Simulation summary

| formula | case | method | remark | result |
|---|---|---|---|---|
| sphalerite-structure AlN:(Ga,Lu) with 12.5 at.% Ga and 12.5 at.% Lu relative to all cations | zero external stress, random alloy modelled by one Al$_{36}$Ga$_{6}$Lu$_{6}$N$_{48}$ SQS | LDA | not checked against measurements | lattice constant a 4.442 angstrom |
| amorphous Ga-Zn oxide (Ga:Zn = 1:5) | O atom (bonded to 1 Ga and 3 Zn; 2.91 Å from the defect) (the higher in coupling of 2 such) at interstitial H (charge -1; as a hydroxyl; nearest metals Ga at 2.2 Å, Ga at 2.5 Å, Zn at 2.6 Å, Zn at 2.6 Å and Zn at 2.9 Å) | r2SCAN | such values missed their lab check; a learned potential made the glass; it may ionize in a larger cell; metals trap two of the electrons, and in HSE06 such forms are almost never as stable as charge +1 | ¹⁷O quadrupolar coupling constant C_Q 2.95 MHz; quadrupolar asymmetry 0.79 |